First-principles data

Within HSE06, a Mg substitutional on Zn (Mg_Zn) in Zn2LaBaSi2 (#164) (1/8 substitution) (remark: doubtful: it includes the strain energy of another functional's geometry) is found to have a substitution energy E_sub of 0.58 eV.
Neutral Se on the S site (Se_S) (site 1 of 2) in Se2S (#1) (36-atom supercell) was studied in DD-r²SCANH, where its calculated largest gap near E_F equals 2.340 eV and its calculated occupied-unoccupied gap equals 2.340 eV.
Within HSE06, the (010) face of silicon disulfide (#33) (slab thickness = 11.6 Å) is found to have a calculated lowest direct band-gap energy E_dir of 3.784 eV.
Within PET-MAD-S 1.6 (machine-learned potential), the (010) face of CdCu2GeSTe3 (#8) (slab thickness = 12.7 Å) is found to have a surface formation energy of 0.49 J m-2.
Within HSE06, a Ga substitutional on Ta (Ga_Ta) in B-tantala (with 8.33% gallium) is found to have a calculated largest gap near E_F of 2.049 eV, a calculated occupied-unoccupied gap of 2.049 eV, a net spin magnetisation per cell of 2 μB and a maximum local spin moment of 0.816 μB. In experiments on undoped Ta2O5 (phase not stated), the band gap is 3.9 eV.
Neutral interstitial H (H_i) in GdKTe2 (#166) (28-atom supercell) was studied in PBEsol, where its calculated largest gap near E_F equals 0.456 eV and its calculated occupied-unoccupied gap equals 0.204 eV.
Within r2SCAN, the (010) face of SnPtSc2 (#11) (slab thickness = 8.8 Å) is found to have an electron work function of 3.79 eV.
Within r2SCAN, neutral La on the Sr site (La_Sr) in Ti2LaSrO6 (#121) (40-atom supercell) is found to have a mean density of states in a window of roughly ±0.4 eV centred on E_F of 0.333 states/eV per atom.